Computed values

Crystal  Symmetry  Case  Theory  Remark  Result
γ-molybdenum monocarbide  -  substitutional Ga impurity at the Mo site (Ga_Mo), substitution level 1/18  SOGGA  -  electronic density of states near the Fermi level (within about 0.4 eV) 0.300 states/eV per atom
ScRh2PtB  P2/m  -  HSEsol  -  electronic density of states near the Fermi level (within about 0.4 eV) 0.068 states/eV per atom
WRu5Al4  P4/mmm  -  DFT (PBEsol)  -  electronic density of states near the Fermi level (within about 0.4 eV) 0.667 states/eV per atom
RuNi3Si4  R3  neutral O interstitial (O_i), calculated in a cell of 32 atoms  DFT (PBEsol)  doubtful: this method may have relaxed the cell to another structure than the given one  electronic density of states near the Fermi level (within about 0.4 eV) 0.280 states/eV per atom
GeSiC  P-3m1  neutral Si-on-Ge antisite (Si_Ge), calculated in a cell of 24 atoms  MN12-L  -  electronic density of states near the Fermi level (within about 0.4 eV) 0.090 states/eV per atom
In5As2Sb3  C2/m  neutral vacancy on the Sb sublattice (V_Sb) (site 1 of 2), calculated in a cell of 30 atoms  DFT (PBEsol)  -  electronic density of states near the Fermi level (within about 0.4 eV) 0.466 states/eV per atom
Fe25Ir2  R3m  two solute atoms far from each other  r2SCAN meta-GGA  -  electronic density of states near the Fermi level (within about 0.4 eV) 0.909 states/eV per atom; spin polarization near E_F -50.29 %; maximum local spin moment 2.701 μ_B
BaPt2Zn2  I4/mmm  -  DFT (PBEsol)  -  electronic density of states near the Fermi level (within about 0.4 eV) 0.376 states/eV per atom
LaYRh2Ge4  C2/m  neutral vacancy on the Rh sublattice (V_Rh), calculated in a cell of 32 atoms  r2SCAN meta-GGA  -  electronic density of states near the Fermi level (within about 0.4 eV) 0.396 states/eV per atom
Ni3CuS8  R-3  -  r2SCAN meta-GGA  -  electronic density of states near the Fermi level (within about 0.4 eV) 0.603 states/eV per atom
BaSrRhO3  C2/m  N substituting for O (site 2 of 3), 1 in 18  vdW-DF2  -  electronic density of states near the Fermi level (within about 0.4 eV) 0.524 states/eV per atom
CoPtAl6  Cm  -  DFT (PBEsol)  -  electronic density of states near the Fermi level (within about 0.4 eV) 0.594 states/eV per atom; spin polarization near E_F -22.83 %; maximum local spin moment 0.939 μ_B
Au2Cu3InSn6  P-3m1  -  HSE12  -  electronic density of states near the Fermi level (within about 0.4 eV) 0.328 states/eV per atom
Sc14HfTi  Amm2  -  HSE06 hybrid DFT  -  electronic density of states near the Fermi level (within about 0.4 eV) 1.243 states/eV per atom
SrAu10Zn2  P-1  neutral Zn-on-Au antisite (site 2 of 6), 26-atom cell  r2SCAN meta-GGA  -  electronic density of states near the Fermi level (within about 0.4 eV) 0.267 states/eV per atom
Ti3TaCoAl5  P4mm  neutral vacancy on the Ta sublattice (V_Ta), calculated in a cell of 40 atoms  DFT (PBEsol)  -  electronic density of states near the Fermi level (within about 0.4 eV) 0.734 states/eV per atom; spin polarization near E_F 0.17 %; maximum local spin moment 0.101 μ_B
LaZnSi  F222  -  r2SCAN meta-GGA  -  electronic density of states near the Fermi level (within about 0.4 eV) 0.511 states/eV per atom; Hill-averaged shear modulus G_H 58.50 GPa; aggregate Young's modulus Y (VRH) 140.7 GPa; c11 142.2 GPa; c12 48.38 GPa; c13 37.73 GPa
Ti5Ge3  Fmmm  neutral H interstitial (H_i), calculated in a cell of 32 atoms  HSE03  -  electronic density of states near the Fermi level (within about 0.4 eV) 0.788 states/eV per atom
Sc4Ru3Si  P4/mmm  -  TM  -  electronic density of states near the Fermi level (within about 0.4 eV) 0.544 states/eV per atom
purple plague (AuAl2)  Fm-3m  -  rev-vdW-DF2  -  electronic density of states near the Fermi level (within about 0.4 eV) 0.296 states/eV per atom
Cu3AsS4  P-43m  substitutional In impurity at the As site (In_As), substitution level 1/4  HSE06 hybrid DFT  -  electronic density of states near the Fermi level (within about 0.4 eV) 0.328 states/eV per atom
6R-tantalum diselenide  -  substitutional Cd impurity at the Ta site (Cd_Ta) (site 1 of 2), substitution level 1/8  HISS  doubtful: the cells may differ in a second way, such as a distortion that only some of them made, so their differences needn't come from the stated change  electronic density of states near the Fermi level (within about 0.4 eV) 0.328 states/eV per atom
Sr3Mg2  P4/mbm  substitutional La impurity at the Sr site (La_Sr) (14-fold site), substitution level 1/24  DFT (PBEsol)  -  electronic density of states near the Fermi level (within about 0.4 eV) 1.117 states/eV per atom
Mn3Ga2Al  P2/m  -  r2SCAN meta-GGA  -  electronic density of states near the Fermi level (within about 0.4 eV) 0.491 states/eV per atom; spin polarization near E_F -27.78 %; maximum local spin moment 2.993 μ_B